polar orthorhombic (Pca21) HfO2 with S on 1.56% of the anion sites, Hf32O63S cell at its equilibrium lattice parameters by HSE06 hybrid DFT (remark: not checked against measurements) -> ε_∞ (mean) 4.51
perovskite SrTiO3 with 1 Ca for Sr and 1 Hf for Ti in 8 formula units, one quasi-random cell, stress-free, space group P1, pseudocubic axes a ≤ b ≤ c by DFT-LDA (remark: not checked against measurements; the perovskite cell's tilts and polarity may come from its cation order) -> mean octahedron–anion–octahedron bond angle 164.9 deg, largest cell-angle deviation Δθ_max from 90° 0.1 deg
a free-standing (111) film of 6 cation layers cut from monoclinic (P21/c) Hf0.5Zr0.5O2, Hf and Zr in alternate planes, bare, doped with 1 Ti for Hf per 49 Å² cell, dopants in the second cation layer by LDA on r²SCAN+rVV10 geometries (remark: not checked against measurements) -> dopant formation energy with rutile TiO2 as source and monoclinic HfO2 as sink 0.118 eV per Ti, dopant-induced shift in the vacuum-level step ΔE_vac (dopant side minus far side) 0.12 eV
Si(100)-(2×1), with one H on each dimer atom, reaction Si-H* + SiH3(NMe2) → Si-SiH3* + HNMe2 (ligand exchange on a hydrogen-ended surface), 1.18 nm² cell by rev-vdW-DF2//r²SCAN+rVV10 (remark: not checked against measurements) -> activation energy E_a measured from the adsorbed state 0.83 eV, transition-state energy relative to the separated reactants 0.44 eV, back-reaction barrier from the surface-bound products 0.67 eV, effective barrier with desorption included (largest climb from any state to a later one along the reaction path) 0.83 eV
bixbyite indium sesquioxide in Ia-3, Mo_In–Al_In pair, charge +1, spin 1, on the In site with 6 O at a mean 2.18 Å and the In site with 6 O at a mean 2.19 Å, about C1 symmetry by PBEsol on HSE06 geometries (remark: not a gapped ground state in this method) -> integrated spin density summed over all Al sites 0.01 electrons, integrated spin density summed over all In sites 0.17 electrons, integrated spin density summed over all Mo sites 1.33 electrons, integrated spin density summed over all O sites 0.49 electrons
diffusion of Te along the Rh(111)–α-Al2O3(0001) coincidence boundary, Al2O3 being Al-terminated, near-coincidence 3:1 cell, rotated through 30°, Al2O3 layer under -2.2% and -2.2% in-plane strain by r2SCAN meta-GGA (remark: this method missed its lab check; an idealized interface; the cell's two interfaces act on each other across the thin layer) -> segregation energy, E_seg, with respect to the most stable bulk site in Rh (negative for attraction) -0.82 eV
hexagonal lanthanum(III) oxide, Zr_La–Hf_La pair, charge +1, spin 1/2, about Cs symmetry, nucleus: La with 7 O at 2.39 to 2.83 Å, 5.09 Å from the atom with the most spin by r²SCAN on HSE06 geometries (remark: this charge is never the stable one; the isotropic part lacks core polarization) -> ¹³⁹La Fermi contact hyperfine coupling -11.1 MHz, ¹³⁹La dipolar hyperfine term A_dip (A∥ = A_iso + 2A_dip) 2.49 MHz
4H-SiC:O (P63mc, 1.56% of C sites, [O] = 7.6×10²⁰ cm⁻³), ordered neutral k-site dopants, 4 Si neighbors, undoped-host lattice (r2SCAN), site sym. m, w/o SOC by TASK on r²SCAN geometries (remark: not checked against measurements; another form is close in energy, and other methods may prefer it) -> dopant-induced shift of the lowest CBM sublevel 0.003 eV, spectral weight of the lowest level formed by splitting of the conduction band edge E_c 63 %, shift with doping of the next-to-lowest level of the split conduction band minimum (CBM) 0.134 eV, unfolded spectral weight of the second-lowest component of the split conduction band minimum 17 %, energy shift due to doping of the third-lowest-lying level of the split conduction band bottom 0.498 eV, spectral weight of the third-lowest level into which the conduction band edge splits 10 %
an O vacancy with added 2 H near the interface of amorphous SiO2 on amorphous InGaZnO4, 5.6 Å into the amorphous SiO2 from interface 1 by HSE06 hybrid DFT (remark: one site in one model; includes a wider rearrangement of the stack; an unsure charge correction; the passivant doesn't stay bonded at the defect; not checked against measurements) -> reaction energy of passivation with H2 as the atomic reservoir, E_F at midgap of amorphous InGaZnO4 (negative if exothermic) -2.29 eV
a-Ga-Zn-O (cation ratio Ga:Zn = 2:1), Ga atom (bonded to 4 O; 2.65 Å from the defect) at an O vacancy with one H 2.2 Å away (charge -1; as H on metal; the missing O was bonded to 2 Ga and 1 Zn; the metals nearest to the vacant site are Ga at 1.2 Å, Zn at 1.9 Å, Ga at 2.4 Å, Ga at 2.7 Å and Zn at 3.1 Å) by r2SCAN meta-GGA (remark: not checked against measurements; a learned potential made the glass; metals trap two of the electrons; without the cell's charged background, about 0.2 eV higher per unit of positive charge; with the core hole its sign may differ) -> initial-state contribution to the Ga 1s binding energy shift from the average over Ga atoms in the defect-free film 0.04 eV, initial-state Ga 1s core-level binding energy shift relative to the same atom in the defect-free structure 0.21 eV
a-Ga-Zn-O (cation ratio Ga:Zn = 1:5), O atom (bonded to 4 Zn; to 5 Zn without the defect; 2.56 Å from the defect) at an O vacancy (charge 0; the missing O was bonded to 1 Ga and 2 Zn; nearest metals Zn at 1.6 Å, Zn at 1.6 Å, Ga at 2.4 Å, Zn at 2.7 Å and Zn at 2.8 Å) by HSE06 on r²SCAN geometries (remark: such values missed their lab check; a learned potential made the glass) -> ¹⁷O quadrupole coupling C_Q (eQV_zz/h) -1.98 MHz
zircon-type ZrSiO4, Nb_Zr by DD-RSH-CAM (remark: less sure for a partly filled d or f shell; this method missed its lab check) -> (+/0) charge transition level above the VBM 4.44 eV, donor ionization energy (+/0) 3.55 eV